[DD-r²SCAN] β-gallia (C2/m, #12), Ga-site Mg, on the Ga site with 6 O neighbours at a mean 2.00 Å, net spin 1 μB at charge 0 and 0 μB at charge -1 (remark: the carrier changes its orbital on the way; the host also self-traps holes; this level is far from its measurements; such barriers missed their lab check, and real ones can be far lower): Marcus capture barrier (hole capture at charge -1) = 0.01 eV
[HSE06] corundum (aluminium oxide), Al-site Ir, net spin 0 μB at charge 0 and 1 μB at charge -1 (remark: the carrier changes its orbital on the way; such barriers missed their lab check, and real ones can be far lower): Marcus capture barrier (electron capture at charge 0) = 0.00 eV
[HISS] 4H-carborundum, Si-site S, on the quasi-cubic site of Si, net spin 1 μB at charge +1 and 0 μB at charge 0 (remark: the same atoms are lower as another defect; such barriers missed their lab check, and real ones can be far lower): Marcus capture barrier (electron capture at charge +1) = 0.21 eV, classical capture barrier from the configuration-coordinate curves (hole capture at charge 0) = 2.37 eV, Marcus capture barrier (hole capture at charge 0) = 2.21 eV
[HSE06] germanium (Ge), Hg at a substitutional site, net spin 2 μB at charge 0 and 1 μB at charge -1 (remark: the spin is unsure; less sure for a partly filled level; depends on the cell's size; a real capture probably passes through an excited state; such barriers missed their lab check, and real ones can be far lower): Marcus capture barrier (electron capture at charge 0) = 2.30 eV, Marcus capture barrier (hole capture at charge -1) = 0.11 eV